Calculated properties

Crystal	System	Theory	Remark	¹⁷O quadrupole coupling constant (C_Q) [MHz]	Electric-field-gradient (EFG) asymmetry η
low-density non-crystalline InGaZnO4 (mass density 5.53 g/cm³)	O atom (bonded to 1 In, 1 Ga and 1 Zn; 2.71 Å from the defect) at an O vacancy holding one H (charge +1; as H on metal; the missing O was bonded to 1 In, 1 Ga and 2 Zn; nearest metals Ga at 1.9 Å, Zn at 2.0 Å, In at 2.3 Å, Zn at 2.6 Å and Ga at 3.5 Å)	r²SCAN	such values missed their lab check; a learned potential made the glass	5.84	0.72